Q: What does GGA-PBEsol give for tetragonal ScNbS4 in I-4?
A: The directionally averaged hole effective mass (harmonic mean) is 1.966 m_e, the Hill-averaged shear modulus GH is 5.26 GPa, the modulus of elasticity (Hill average) is 13.52 GPa, the second-order elastic constant C11 is 16.19 GPa and the second-order elastic constant C12 is 2.86 GPa.

Task: estimate the LDA result for K2PtSeS in Pmmm (-0.8% biaxial strain in the (001) plane).
Answer: length of lattice vector a 3.622 Å, unit cell dimension b 6.957 Å, cell length c 9.385 Å, calculated density 5.397 g/cm^3, mean nearest-neighbor separation 2.714 Å and shortest bond length from Pt to its first coordination sphere 2.358 Å